| crystal | space group | functional | result |
|---|---|---|---|
| WLa2O6 | No. 13 | DFT-r2SCAN | me* (8° from [10−1]) 3.4 m0; electron effective mass along b 4.2 m0; electron effective mass m* along a direction tilted 21° from the reciprocal axis a* 11 m0 |
| C18H17FO2S | No. 2 | r2SCAN+rVV10 | effective electron mass at 13° to the a direction 4.8 m0; me* (3° from [111]) 8.7 m0; me* (15° from [01−1]) 27 m0 |
| Rb2ZnBr4 (rubidium tetrabromozincate) | No. 14 | r2SCAN+rVV10 | electron effective mass at 25° from the normal to the ab plane 0.40 m0; me* perpendicular to that axis 0.38 m0 |
| CrZnCsCl6 | No. 149 | r2SCAN+U+rVV10 | effective mass of electrons in the (001) plane 42 m0 |
| RbLaGe(CN2)4 | I-4 | DFT-r2SCAN | effective mass of electrons in the (001) plane 1.2 m0; electron effective mass along c 1.4 m0 |
| beta-CuAgPO4 | - | DFT-r2SCAN | electron effective mass along b 18 m0 |
| Tl3Na2RbCl6 | No. 12 | r2SCAN+rVV10 | electron effective mass along b 0.66 m0; electron effective mass along c 1.1 m0; electron effective mass perpendicular to the bc plane 9.6 m0 |
| PCl5 (phosphorus pentachloride) | No. 12 | r2SCAN+rVV10 | electron effective mass along b 1.9 m0; me* (8° from [10−1]) 3.4 m0; me* (25° from [101]) 3.9 m0 |
| Ta2Zn3O8 | No. 15 | DFT-r2SCAN | electron effective mass m* along a direction tilted 18° from the reciprocal axis a* 0.54 m0; electron effective mass along b 0.88 m0; electron effective mass me* at 18° from c 1.8 m0 |
| CrSrRbO4 | No. 11 | r2SCAN+U | electron effective mass along b 3.1 m0; effective electron mass at 4° to the a direction 4.2 m0; electron effective mass at 4° from the normal to the ab plane 12 m0 |
| VRbBr3 | No. 185 | r2SCAN+U+rVV10 | effective mass of electrons in the (001) plane 23 m0; electron effective mass along c 18 m0 |
| C14H10Cl2N2O | No. 2 | r2SCAN+rVV10 | me* (2° from [110]) 3.3 m0; electron effective mass at 2° from the normal to the ab plane 37 m0 |